{"compound": "2H-SiGe", "system": "(11-20) slab, film thickness: 7.9 Å, termination: H", "method": "SevenNet-0 (machine-learned potential)", "surface energy relative to the bulk and H2 molecules [J/m²]": 0.140}
{"compound": "Si", "space_group": "C2/m", "system": "(110) surface, 10.2 Å film, hydrogen-capped", "method": "PBEsol", "surface energy relative to the bulk and H2 molecules [J/m²]": 0.140}
{"compound": "3C-SiC", "space_group": "F-43m", "system": "(110) slab, film thickness: 18.6 Å, termination: H", "method": "PBE", "surface energy relative to the bulk and H2 molecules [J/m²]": -0.101}
{"compound": "Ge", "system": "(111) slab, film thickness: 10.0 Å, termination: H", "method": "SevenNet-l3i5 (machine-learned potential)", "surface energy relative to the bulk and H2 molecules [J/m²]": 0.348}